Hf-doped Σ7 (21$\bar{3}$0)[0001] symmetric tilt grain boundary of hcp Ru, substituted for the most compressed Ru atom, one solute atom per 0.61 nm² of grain boundary / DFT-r2SCAN (remark: this method missed its lab check) / E$_{seg}$ relative to a substitutional site in bulk Ru (negative if bound): -0.27 eV